[PBE] BaMgTe₂ (Pnma): density = 4.63 g/cm³, energy above competing phases = 36 meV/atom, cohesive energy = 3.37 eV/atom
[r2SCAN] NaTcO3 (Pnma): size of the spin polarisation at Fermi level = 0.0 %
[r2SCAN] Zr₆FeAl₂ (P-62m), without spin polarization: theoretical band gap = 0.0 eV
[r2SCAN] Li₂MgHfS₄ (I-4m2): energy of formation = -1.7 eV/atom
[PBE] Li₄TeCl₂ (I4₁/a): energy of formation = -1.5 eV/atom
[r2SCAN] Ca₂Co₃Fe₂O₁₀ (P1): energy above competing phases = 58 meV/atom, cohesive energy = 5.16 eV/atom
[r2SCAN] LuMgTl (P-62m), (20-21) surface plane: surface energy = 1.1 J/m2
[r2SCAN] ordered Ba₁.₅Sr₀.₅Fe₂O₅ (C2): energy of formation = -2.3 eV/atom
[r2SCAN+rVV10] AsCl₃ (P2₁2₁2₁): lattice energy = 60.2 kJ/mol
[r2SCAN+rVV10] BiAuTe₂ (Pnma): net moment = 0.0 μB/atom
[r2SCAN] BaMgF₄ (Cmc2₁): bulk modulus = 61 GPa; vs observed: bulk modulus 60.65 GPa (orthorhombic, 293 K, adiabatic, Hill average of single-crystal constants, ultrasonic pulse)
[r2SCAN+rVV10] TiMoBr6 (F222): net moment = 0.0 μB/atom
[r2SCAN] LiLa₂FeO₆ (C2/m): largest atomic moment = 2.37 μB, magnetisation = 0.00 T, lead of parallel spins over the best other order = -12 meV per magnetic atom
[PBE] HoB2 (P6/mmm): shear modulus = 158 GPa, Young's modulus = 361 GPa
[r2SCAN+U] Cs₅Co₂O₆(O₃) (P1): density = 4.26 g/cm³, energy above competing phases = 79 meV/atom
[r2SCAN+U] NaCrO₂(SO₄) (P2₁/m): largest atomic moment = 0.71 μB, magnetisation = 0.00 T, lead of parallel spins over the best other order = -111.2 meV per magnetic atom